Simulation summary

A (100)-oriented surface of β-ZrSi (Cmcm, no. 63) (7.5 Å thick layer) was studied in r2SCAN, where its γ_surf equals 2.40 J/m^2.